Simulation summary

Crystal, Space group, Functional, Debye characteristic temperature from elastic data [K]
TaAu2, Cmmm, DFT (r2SCAN), 246.1
orthorhombic B2InV5, Immm, DFT (r2SCAN), 489.2
tetragonal FePtTi2, P4/mmm, DFT (PBEsol), 325.8
trigonal CdHg5Se6, P31m, DFT (PBEsol), 148.0
triclinic AgAlSe3SiTe, P1, hybrid DFT (HSE06), 221.5
orthorhombic N2Ta2Ti3Zr3, Fmmm, SevenNet-l3i5 (machine-learned potential), 284.6
TaAuZn2, Cmmm, DFT (r2SCAN), 265.7
orthorhombic Al2GaHf3NiPd2, Amm2, DFT (PBEsol), 346.4
Na6OTe2, P-3m1, DFT (PBEsol), 258.2
orthorhombic S3ScY, Cmcm, PET-OMat-S (machine-learned potential), 380.6
triclinic CaGeO7SiZr, P1, MACE-MPA-0 (machine-learned potential), 530.7
monoclinic C2La6N, C2/m, DFT (PBEsol), 146.8